First-principles data

Crystal & Symmetry & Functional & Result \\
\hline
Zr2SiPTe2 & P-4m2 & rev-vdW-DF2 & bulk modulus B0 51 GPa \\
Be2Nb & P6/mmm & DFT (r2SCAN) & in-plane ρλ product 24.01 10⁻¹⁶ Ω m²; ρλ along the c-axis 5.968 10⁻¹⁶ Ω m² \\
GaAl5N6 & P31m & DFT (r2SCAN) & theoretical min. direct gap 4.403 eV \\
Ta2VCo3 & R-3m & hybrid DFT (HSE06) & density of states within about 0.4 eV of the Fermi energy 0.600 states/eV per atom; G_VRH 127.8 GPa; Young's modulus E in the Hill approximation 329.9 GPa; second-order elastic constant C11 468.9 GPa; second-order elastic constant C12 133.8 GPa; second-order elastic constant C13 167.1 GPa \\